Calculations on the second transition state in the aqueous cleavage of the Ge-Si bond of Ge(GeH3)2(OH)-SiH3 (a cluster model of SiGe) by HF2⁻ (3 further explicit waters, etchant at 1 mol/L, direct path with no adduct; at this point: H transfer) with ωB97M-V/SMD//B3LYP-D4 yield an IAO-derived charge of the germanium center of 0.95 e and a charge of the departing Si atom in the intrinsic atomic orbital basis of -0.16 e.
Calculations on the third transition state in the aqueous oxidation of the Ge-Si bond of GeHF2-SiH3 (a cluster model of SiGe) by HO2⁻ (3 further explicit waters, etchant at 1 mol/L, multistep oxidation; at this point: Ge-O forms and O-O breaks) with ωB97M-V/SMD//B3LYP-D4 yield an IAO-derived charge of the germanium center of 0.64 e, a charge of the departing Si atom in the intrinsic atomic orbital basis of 1.02 e and a bond order (Wiberg) of the nascent Ge–O bond of 0.19.
With ωB97M-V/SMD//B3LYP-D4, we obtain for the intermediate in the aqueous oxidation of the Ge-Ge bond of GeH(SiH3)2-GeH3 (a cluster model of SiGe) by HO2⁻ (3 further explicit waters, etchant at 1 mol/L, multistep oxidation; at this point: with the bond broken and nothing in its place) an IAO-derived charge of the germanium center of -0.53 e and a charge of the departing Ge atom in the intrinsic atomic orbital basis of 0.81 e.
With ωB97M-V/SMD//B3LYP-D4, we obtain for the second intermediate in the aqueous cleavage of the Ge-Si bond of Ge(SiH3)(OH)2-SiH3 (a cluster model of SiGe) by F⁻ (3 further explicit waters, etchant at 1 mol/L, associative path; at this point: with the bond broken and a new group on the center) an IAO-derived charge of the germanium center of 1.34 e, a charge of the departing Si atom in the intrinsic atomic orbital basis of -0.27 e and a Ge-F Wiberg bond order (new bond) of 0.55.
Calculations on the fourth transition state in the aqueous oxidation of the Ge-Si bond of GeH(OH)2-SiH3 (a cluster model of SiGe) by H2O2 (3 further explicit waters, etchant at 1 mol/L, multistep oxidation; at this point: Si-O breaks and 3 H transfers) with ωB97M-V/SMD//B3LYP-D4 yield an IAO-derived charge of the germanium center of 0.51 e and a charge of the departing Si atom in the intrinsic atomic orbital basis of 1.00 e.
With ωB97M-V/SMD//B3LYP-D4, we obtain for the third transition state in the aqueous cleavage of the Ge-Si bond of Ge(SiH3)(OH)2-SiH3 (a cluster model of SiGe) by water (helped by F⁻) (3 further explicit waters, etchant at 1 mol/L, associative path; at this point: 2 H transfers) an IAO-derived charge of the germanium center of 1.30 e and a charge of the departing Si atom in the intrinsic atomic orbital basis of -0.11 e.
With ωB97M-V/SMD//B3LYP-D4, we obtain for the intermediate in the aqueous cleavage of the Ge-Si bond of Ge(SiH3)2(OH)-SiH3 (a cluster model of SiGe) by OH⁻ (3 further explicit waters, etchant at 1 mol/L, direct path with no adduct; at this point: with the bond broken and a new group on the center) an IAO-derived charge of the germanium center of 0.81 e and a charge of the departing Si atom in the intrinsic atomic orbital basis of -0.27 e.